First-principles data

r2SCAN meta-GGA predicts that BaPdZrS3 in P2_1/m, No. 11 has a ratio of bulk modulus to shear modulus of 2.47, a longitudinal wave speed c_L of 4.28 km/s, a shear wave velocity of 2.20 km/s, an average speed of sound of 2.46 km/s, a Debye temperature (Θ_D) of 260 K and a minimum lattice thermal conductivity of 0.61 W m⁻¹ K⁻¹. HSE06 hybrid DFT gives FrSiH3 in Pnma, No. 62 a computed electronic band gap of 2.89 eV.